Calculated properties

Within HSE06 on r²SCAN geometries, an O atom (bonded to 3 In and 1 Zn; 3.38 Å from the defect) at an O vacancy holding two H (charge 0; as two H on metals; the missing O was bonded to 4 In; nearest metals In at 2.2 Å, In at 2.2 Å, In at 2.2 Å, In at 2.3 Å and In at 3.7 Å) in amorphous 4:1:1 indium-gallium-zinc oxide (remark: such values missed their lab check; a learned potential made the glass; includes a lasting rearrangement of the glass) is found to have a NQCC C_Q for ¹⁷O of 2.56 MHz.
gaseous NbH4⁻ (triplet, anion of: niobium tetrahydride) was studied in ωB97X-D3(BJ), where its distance from central Nb to ligand H equals 1.848 Å, its H-Nb-H bond angle (min.) equals 109 degrees and its widest H–Nb–H angle equals 110 degrees.
Si-O bond breaking (silylated oxide or low-k film cluster: Si(CH<sub>3</sub>)<sub>3</sub>-OSi(OH)<sub>3</sub>, etching species: H<sub>2</sub>PO<sub>4</sub>⁻, solvent: water) (1 M etchant, +3 explicit H2O, direct reaction, no adduct formed) was studied in ωB97M-V/SMD//B3LYP-D4 (remark: this method missed its lab check; the change with temperature is unreliable), where its activation free energy at 80 °C (largest rise from the reactants or any earlier minimum) equals 124.6 kJ/mol, its log10 of the reaction rate per bond in 1/s from the Eyring equation at 80 °C with 1 M etchant equals -5.6, its activation free energy at 160 °C (largest rise from the reactants or any earlier minimum) equals 140.4 kJ/mol and its log10 of the reaction rate per bond in 1/s from the Eyring equation at 160 °C with 1 M etchant equals -4.0.
the reaction Rh(CH2CHCH2)(CO)2(g) + 3/2 N2H4(g) → Rh(s) + 3 HCN(g) + 2 CO(g) + 4 H2(g) was studied in r²SCAN+rVV10//rev-vdW-DF2 (remark: this method missed its lab check, putting depositions too far uphill), where its electronic energy of reaction equals 5.21 eV, its ΔG<sub>rxn</sub> (200 °C, each gas at 1 bar) equals -0.08 eV, its ΔG<sub>rxn</sub> (300 °C, each gas at 1 bar) equals -0.95 eV and its ΔG<sub>rxn</sub> (400 °C, each gas at 1 bar) equals -1.82 eV.
Within ωB97M-V/SMD//B3LYP-D4, the wet-etch reaction in which HCl in water breaks the Si-Si bond of silicon modeled as a SiH<sub>2</sub>(SiH<sub>3</sub>)-SiH<sub>3</sub> cluster (reactants plus 3 explicit H2O, preformed etchant complex conc. 1 M, direct non-adduct route) (remark: this method missed its lab check) is found to have an activation free energy at 25 °C (largest rise from the reactants or any earlier minimum) of 126.4 kJ/mol and a lg(k/s⁻¹) per bond from Eyring theory at 25 °C and c(preassociated etchant) = 1 mol/L of -9.4.
the aqueous half-reaction [CoF3(H2O)3] + e⁻ ⇌ [CoF3(H2O)2]⁻ + H2O was studied in r²SCAN-D4/SMD//B3LYP-D4 with no outer waters and a literature proton hydration energy (remark: the same calculation in ωB97M-V/SMD missed its lab check; the method's mean absolute error on like measurements is 0.26 V), where its E⁰ vs. standard hydrogen electrode equals 0.67 V.
a single Mo atom adsorbed on the Ir(111) surface at a biaxial tensile strain of 1.5% was studied in RPBE (remark: not checked against measurements), where its hopping barrier along the easiest diffusion direction equals 0.584 eV.
Within transition-state theory on RPBE//r²SCAN+rVV10, the etch step (*N)2HfF2 + H2O(g) → (*N)HfF2(OH) + *NH (H2O breaking the Hf-N back bond; once the site has reacted with 1 HF; Hf in place of the reacting Si atom; the site also has a dative bond to *NH; the site also has a dative bond to *NH2) on (0001) face of beta-Si<sub>3</sub>N<sub>4</sub> carrying 6.0 NH<sub>2</sub> and 6.0 NH groups per square nanometer (simulation cell of 1.50 nm²) (remark: r2SCAN+rVV10 missed its lab check on barriers; a higher saddle may lie on the way) is found to have a log₁₀ of the barrier-crossing rate (s⁻¹ per free site) from the gas phase at 25 °C and 1 Torr of -24.3, a log₁₀ of the barrier-crossing rate (s⁻¹ per free site) from the gas phase at 250 °C and 1 Torr of -13.2, a log₁₀ of the barrier-crossing rate (s⁻¹ per free site) from the gas phase at 600 °C and 1 Torr of -7.2 and a base-10 logarithm of the first-order rate constant in s⁻¹ for reaction of the adsorbed reactant at 25 °C of -16.6.